1. Ti2Ru3Ga (P-3m1), In at the Ga position, 1 of 6 replaced: PET-OMat-S (machine-learned potential) ΔE_sub 1.2 eV